Simulation summary

crystal; space group; experimental value; theory; result
Ga2O7Sc2Zn; No. 156; -; r2SCAN meta-GGA; "crystal density 5.05 g/cc; cohesive energy per atom 5.66 eV atom⁻¹"
Ge2Pd6Te; No. 62; -; r2SCAN+rVV10; "crystal density 10.38 g/cc; E_hull (compound itself excluded from the hull) 78 meV/atom; cohesive energy per atom 4.55 eV atom⁻¹; N(E_F) 0.40 per eV per atom"
HgP2; No. 194; -; r2SCAN+rVV10; "crystal density 6.46 g/cc; E_hull (compound itself excluded from the hull) 38 meV/atom; cohesive energy per atom 2.57 eV atom⁻¹"
BeSc2Te4; Fd-3m; -; r2SCAN+rVV10; "crystal density 5.24 g/cc; cohesive energy per atom 4.31 eV atom⁻¹; N(E_F) 0.04 per eV per atom"
C33Si31; No. 215; -; HSE06 hybrid DFT; "crystal density 3.25 g/cc; E_hull (compound itself excluded from the hull) 51 meV/atom"
AlBa2BiS5; No. 62; -; r2SCAN+rVV10; "crystal density 4.61 g/cc; E_hull (compound itself excluded from the hull) -21 meV/atom; cohesive energy per atom 4.57 eV atom⁻¹"
B48BaMg27; No. 189; -; r2SCAN meta-GGA; "crystal density 2.57 g/cc; E_hull (compound itself excluded from the hull) 39 meV/atom; cohesive energy per atom 4.70 eV atom⁻¹; N(E_F) 0.27 per eV per atom"
NaO2; No. 62; NaO2 (cubic, Fm-3m): density = 2.2 g/cm³ (298 K); r2SCAN meta-GGA; "crystal density 2.29 g/cc; E_hull (compound itself excluded from the hull) 6 meV/atom; cohesive energy per atom 3.10 eV atom⁻¹"
BaHf20Se12; No. 10; -; r2SCAN meta-GGA; "crystal density 10.53 g/cc; E_hull (compound itself excluded from the hull) 48 meV/atom; cohesive energy per atom 5.86 eV atom⁻¹; N(E_F) 0.23 per eV per atom"
Be3MgSSe3; No. 6; -; r2SCAN+rVV10; "crystal density 3.61 g/cc; cohesive energy per atom 4.17 eV atom⁻¹"
In31NbSbSn15Te16; No. 1; -; r2SCAN+rVV10; "crystal density 5.51 g/cc; E_hull (compound itself excluded from the hull) 63 meV/atom; cohesive energy per atom 3.04 eV atom⁻¹; N(E_F) 0.02 per eV per atom"
BaCdTe2; No. 140; -; r2SCAN+rVV10; "crystal density 6.34 g/cc; E_hull (compound itself excluded from the hull) 26 meV/atom; cohesive energy per atom 3.44 eV atom⁻¹"
Mg2O4Pt; No. 91; -; r2SCAN meta-GGA; "crystal density 6.60 g/cc; E_hull (compound itself excluded from the hull) -30 meV/atom; cohesive energy per atom 4.94 eV atom⁻¹"
Ba3PbSe4; No. 221; -; r2SCAN+rVV10; "crystal density 5.65 g/cc; E_hull (compound itself excluded from the hull) 22 meV/atom; cohesive energy per atom 4.51 eV atom⁻¹"
AsCo3Fe3; No. 166; -; DFT (PBEsol); "crystal density 7.88 g/cc; E_hull (compound itself excluded from the hull) 160 meV/atom; N(E_F) 0.90 per eV per atom"
NaO; R-3m; NaO (hexagonal, P-62m): density = 2.6 g/cm³; r2SCAN meta-GGA; "crystal density 2.54 g/cc; E_hull (compound itself excluded from the hull) 389 meV/atom; cohesive energy per atom 2.77 eV atom⁻¹; N(E_F) 0.30 per eV per atom"
Zr5Ge4; P4/m; -; r2SCAN meta-GGA; "crystal density 6.57 g/cc; cohesive energy per atom 5.59 eV atom⁻¹; N(E_F) 0.423 per eV per atom"
GeHgK2Se4; No. 121; -; r2SCAN+rVV10; "crystal density 5.12 g/cc; E_hull (compound itself excluded from the hull) -15 meV/atom; cohesive energy per atom 3.02 eV atom⁻¹"
GdAg24AlRh6F48; P-1; -; r2SCAN meta-GGA; "crystal density 6.43 g/cc; E_hull (compound itself excluded from the hull) 10 meV/atom; cohesive energy per atom 3.57 eV atom⁻¹"
C3GaNSi3; No. 186; -; r2SCAN meta-GGA; "crystal density 4.03 g/cc; cohesive energy per atom 5.88 eV atom⁻¹"
Pd2Pt2Be3; I4/mmm; -; r2SCAN meta-GGA; "crystal density 12.66 g/cc; E_hull (compound itself excluded from the hull) 39 meV/atom; cohesive energy per atom 5.05 eV atom⁻¹; N(E_F) 0.22 per eV per atom"
LiCa2ICl4; P-1; -; r2SCAN+rVV10; "crystal density 2.50 g/cc; E_hull (compound itself excluded from the hull) 53 meV/atom; cohesive energy per atom 4.00 eV atom⁻¹"
K4Sb3Te8Y; No. 212; -; r2SCAN+rVV10; "crystal density 4.88 g/cc; E_hull (compound itself excluded from the hull) 26 meV/atom"
Cu2Ga5Ni; No. 166; -; r2SCAN meta-GGA; "crystal density 7.51 g/cc; E_hull (compound itself excluded from the hull) 17 meV/atom; cohesive energy per atom 3.51 eV atom⁻¹; N(E_F) 0.22 per eV per atom"
HoGaO3; Ia-3; -; r2SCAN meta-GGA; "crystal density 7.78 g/cc; E_hull (compound itself excluded from the hull) 27 meV/atom"
KLaTh2Te4; R-3m; -; DFT (PBEsol); "crystal density 7.19 g/cc; E_hull (compound itself excluded from the hull) 56 meV/atom; N(E_F) 0.59 per eV per atom"
Cs2O7Sc4; No. 36; -; r2SCAN+rVV10; "crystal density 4.65 g/cc; E_hull (compound itself excluded from the hull) 11 meV/atom; cohesive energy per atom 6.28 eV atom⁻¹"
Na2AgAs; Pnma; -; r2SCAN+rVV10; "crystal density 4.21 g/cc; E_hull (compound itself excluded from the hull) 45 meV/atom; cohesive energy per atom 2.53 eV atom⁻¹"
COs2SiW3; No. 227; -; DFT (PBEsol); "crystal density 17.60 g/cc; E_hull (compound itself excluded from the hull) 112 meV/atom; N(E_F) 0.54 per eV per atom"
Sn2Zr; No. 70; -; r2SCAN meta-GGA; "crystal density 7.98 g/cc; E_hull (compound itself excluded from the hull) -45 meV/atom; cohesive energy per atom 4.51 eV atom⁻¹; N(E_F) 0.34 per eV per atom"
BaCa6Bi2SiO6; Cmcm; -; r2SCAN meta-GGA; "crystal density 4.61 g/cc; E_hull (compound itself excluded from the hull) 25 meV/atom; cohesive energy per atom 5.15 eV atom⁻¹"
Cs2PtTe3; No. 11; -; r2SCAN+rVV10; "crystal density 5.83 g/cc; cohesive energy per atom 3.41 eV atom⁻¹"